Simulation summary

Task: estimate the PBEsol result for InAl₅P₆ [P3m1].
Answer: static k value 11.0

Task: estimate the PBE result for CdHgSe2 [P3m1].
Answer: atomic volume 30.4 Å3/atom

Q: What does PET-OMat-S (machine-learned potential) give for InGaZnO₄ (indium gallium zinc oxide) [R3m]?
A: The atomic volume is 12.2 Å3/atom.

Q: What does PBE give for SiGe₂N₄ [P2₁/m]?
A: The calculated direct band gap is 3.005 eV.

Q: What does PBE+U give for Ca₂FeIn₂O₆ [C2/m]?
A: The a-axis lattice constant is 5.506 Å, the unit cell dimension b is 5.288 Å, the unit-cell edge length c is 10.77 Å and the cell angle beta (conventional cell) is 103.7 degrees.

Task: estimate the LDA result for TiZr₂O₆ [Immm].
Answer: atomic volume 10.1 Å3/atom

Task: estimate the LDA result for MoCoNi [P3m1] (remark: doubtful: it includes the strain energy of another functional's geometry).
Answer: heat of formation 0.19 eV atom⁻¹

Q: What does rigid-ion Morse (force field) give for ordered Ge₀.₅Sn₀.₅O₂ [P3̄m1] (at 2 GPa)?
A: The atomic volume is 24.0 Å3/atom.

Q: What does r2SCAN give for Pt3Ni4Ge3Si [P3m1] (+1.6% biaxial strain in the (0001) plane) (remark: doubtful)?
A: The unit-cell edge length c is 11.55 Å.

Task: estimate the PBE+D3(BJ) result for ZrS₂ (zirconium disulphide) [P3̄m1] (on the lattice of TiS2).
Answer: mean nearest-neighbour distance 2.495 Å and ⟨d⟩ from the Zr site to its 6 NNs 2.495 Å

Task: estimate the PBE result for Cd₂ZnS₃ [I4̄m2] (+3% biaxial strain in the (001) plane).
Answer: relative change in the (001) interplanar spacing -4.012 %

Task: estimate the PBE result for Zn6SeS2Te3 [P31m] (remark: doubtful: it includes the strain energy of another functional's geometry).
Answer: heat of formation -0.55 eV atom⁻¹